An O atom (bonded to 1 In, 2 Ga and 1 Zn; to 2 In and 1 Ga without the defect; 2.57 Å from the defect) at an O vacancy holding one H (charge -1; as H on metal; the missing O was bonded to 2 In and 1 Ga; nearest metals Zn at 1.5 Å, In at 1.9 Å, Zn at 2.1 Å, Zn at 2.6 Å and Ga at 3.0 Å) in a-InGaZnO4 model prepared by cooling at 270 K/ps was studied in LAK on r2SCAN geometries (remark: such values missed their lab check; a learned potential made the glass; metals trap two of the electrons, and in HSE06 such forms are almost never as stable as charge +1; includes a lasting rearrangement of the glass), where its C_Q (e²qQ/h) of ¹⁷O equals -1.65 MHz. Within B3LYP-D4/C-PCM with 12 explicit outer waters, [Sn(OH)3(H2O)3]⁺ in aqueous solution (octahedrally coordinated, singlet spin state) (remark: a structure keeps a stray imaginary mode) is found to have an average Sn–O(hydroxide) bond length of 2.034 angstrom, a mean tin–oxygen distance for inner-sphere water ligands of 2.163 angstrom, a mean number of hydrogen bonds accepted from the solute by outer-shell water molecules of 8.7 and an average number of solute–outer water hydrogen bonds with the solute as acceptor of 5. Hf-substituted wurtzite Al0.75Sc0.25N (cation-site fraction 6.25%) with compensating cation vacancies (cation-site fraction 2.08%) ((0001) film, +2% biaxial strain, one Al32Sc12Hf3N48 SQS, single-domain) was studied in GGA-PBEsol (remark: the same calculation in r2SCAN+rVV10 missed its lab check; functionals disagree widely), where its piezoelectric strain coefficient d33,f of a clamped thin film, normal to the film plane equals 33.05 pm/V. An O atom (bonded to 4 In at 2.12 to 2.17 Å) in amorphous indium gallium zinc oxide with an atomic ratio of In:Ga:Zn = 2:1:2 (quenched structure 3, no defects) was studied in HSE06 on r2SCAN geometries (remark: such values missed their lab check; a learned potential made the glass), where its C_Q (e²qQ/h) of ¹⁷O equals 1.12 MHz.